CaLaRh2 (space group Fm-3m); GGA-PBEsol; Debye temperature from elastic wave velocities 176.1 K